DFT results

HSE06 on r2SCAN geometries predicts that an In atom (bonded to 4 O and 1 H; to 5 O without the defect; 2.00 Å from the defect) at an O vacancy holding two H (charge +2; as one H on metal and a hydroxyl; the missing O was bonded to 4 In; nearest metals In at 2.3 Å, In at 2.3 Å, In at 2.3 Å, In at 2.6 Å and Ga at 3.6 Å) in InGaZnO₄ in a low-density amorphous state at 5.53 g/cm³ (remark: such values missed their lab check, which had only other elements; a learned potential made the glass) has a quadrupole coupling C_Q of ¹¹⁵In of -222 MHz.